Computed values

[r2SCAN] zirconium palladium nitride Zr4Pd2N in No. 227: 1D u_rms(Zr) at 0 K = 0.036 Å, 1D u_rms(Pd) at 0 K = 0.041 Å, 1D u_rms(N) at 0 K = 0.055 Å